{"compound": "CaV4O10(100)", "space_group": "Aem2", "system": "terminated by half a layer of O over VO", "method": "r2SCAN meta-GGA", "change in distance of the outermost O atoms from the slab midplane on relaxation [angstrom]": -0.16}
{"compound": "Ta2Ge(110)", "space_group": "I4/mcm", "system": "terminated by half a layer of Ge over Ta", "method": "r2SCAN meta-GGA", "E_surf [J m⁻²]": 2.63}
{"compound": "BiInS3", "space_group": "Pnma", "system": "In vacancy", "method": "r²SCAN+rVV10 with HSE06 band edges", "remark": "further charges may be stable", "PL FWHM (300 K, electron capture, initial charge -2) [eV]": 0.33}
{"compound": "4H-SiC", "system": "C-site Sr (SrC), crystallographic site 2a located at 0, 0, 0.19", "method": "HSE06 hybrid DFT", "remark": "further charges may be stable", "PL FWHM (300 K, electron capture, initial charge +3) [eV]": 0.34}